compound; system; theory; remark; result
amorphous InGaZnO_x (In/Ga/Zn molar ratio 1/1/2); "Zn atom (bonded to 3 O; to 4 O without the defect; 2.19 Å from the defect) at an O vacancy (charge 0; the missing O was bonded to 1 In and 2 Zn; nearest metals In at 1.8 Å, Zn at 1.8 Å, Zn at 2.2 Å, Zn at 2.8 Å and In at 3.4 Å)"; HSE06 on r2SCAN geometries; "such values missed their lab check; a learned potential made the glass"; nuclear quadrupole coupling constant C_Q of ⁶⁷Zn 21.9 MHz
H on Se's site in free-standing monolayer 1T-SnSe2; -; dielectric-dependent range-separated hybrid r2SCAN; "a shallow level, mostly set by the cell's size; depends on the cell's size; such values missed their lab check"; "(+/0) defect level above the top of the valence band 1.63 eV; (+/0) defect level below the bottom of the conduction band 0.73 eV; position of the +1/0 defect transition level relative to E_vac -5.42 eV"